Calculated properties

Compound; Space group; Functional; Theoretical VBM–CBM gap [eV]
Sr₃Be₃Sb₂AsH₃; R3, #146; GW (G0W0 from r²SCAN); 2.31